Simulation summary

DFT-PBE run on Ta4NbC5 (R-3m), -1% biaxial strain in the (0001) plane finished: theoretical energy gap = 0.00 eV
MACE-MPA-0 (machine-learned potential) run on Sn₂Mg₃O₅ (#71) finished: ΔE_f = -2.16 eV/atom